Computed values

formula, case, functional, result
gaseous NbI⁺, "quartet, cation of: niobium monoiodide", ωB97X-D3(BJ), interatomic distance d(Nb-I) 2.500 Å
an intermediate of the gas-phase protolysis NbI5 + N2H4 → Nb(NH2NH)I4 + HI, "singlet, whose only reacting bonds are the old H-N and the new Nb-N", ωB97X-D3(BJ), scissile Nb–I bond distance 4.63 Å; Mayer bond order of the Nb–I bond broken in the reaction 0.10; scissile H–N bond distance 1.05 Å; Mayer bond order of the H–N bond broken in the reaction 0.82; separation of the niobium and nitrogen atoms between which the reaction forms a bond 2.17 Å; Mayer bond order of the Nb–N bond formed in the reaction 1.19
entrance-channel complex for gas-phase formation of Nb(SiF2I)I4 from NbI5 and SiF2 by insertion, singlet state, ωB97X-D3(BJ), scissile Nb–I bond distance 2.81 Å; Mayer bond order of the Nb–I bond broken in the reaction 0.87; separation of the niobium and silicon atoms between which the reaction forms a bond 3.49 Å; Mayer bond order of the Nb–Si bond formed in the reaction 0.06; separation of the silicon and iodine atoms between which the reaction forms a bond 2.84 Å; Mayer bond order of the Si–I bond formed in the reaction 0.48
activated complex of the gas-phase reaction in which SiH4 silylates NbI5 to yield Nb(SiH3)I4 and HI, S = 0 pathway, ωB97X-D3(BJ), Nb-I distance (breaking bond) 3.55 Å; Mayer bond order of the scissile niobium–iodine bond 0.29; H-Si distance (breaking bond) 2.07 Å; Mayer bond order of the scissile hydrogen–silicon bond 0.07; forming Nb–Si bond length 2.64 Å; Mayer bond order (MBO) of the Nb–Si bond being formed 0.89
the gas-phase ligand exchange NbF5 + AlI3 → NbF4I + AlFI2, -, ωB97X-D3(BJ), length of the newly formed Nb–I bond in the first product 2.59 Å; Mayer's bond order for the new niobium-iodine bond in the first-listed product 1.23; net atomic charge of Nb in the first product by Hirshfeld partitioning 0.98 e; new Al–F bond length in the second product 1.64 Å; MBO(Al–F) for the new bond in the second product 1.14; Hirshfeld charge of the aluminum atom in the second product 0.50 e
gaseous NbI, name: niobium monoiodide, ωB97X-D3(BJ), interatomic distance d(Nb-I) 2.616 Å
product complex for the gas-phase ligand-exchange reaction NbI5 + Al(CH3)3 → Nb(CH3)I4 + Al(CH3)2I, singlet state, ωB97X-D3(BJ), scissile Nb–I bond distance 2.90 Å; Mayer bond order of the Nb–I bond broken in the reaction 0.73; scissile Al–C bond distance 3.90 Å; Mayer bond order of the Al–C bond broken in the reaction 0.00; separation of the niobium and carbon atoms between which the reaction forms a bond 2.16 Å; Mayer bond order of the Nb–C bond formed in the reaction 1.13